DFT results

At the r2SCAN meta-GGA level, BiPd2Sb (P-6m2) shows a states at the Fermi level of 0.44 per eV per atom.
At the r2SCAN meta-GGA level, Ba2IrPd3Sb4 (P-4m2) shows a states at the Fermi level of 0.57 per eV per atom.
At the r2SCAN+rVV10 level, Sb5SnY8 (I-4) shows a states at the Fermi level of 0.57 per eV per atom.
According to r2SCAN+U, BiMn2O6Sr (Cm) has a states at the Fermi level of 0.11 per eV per atom.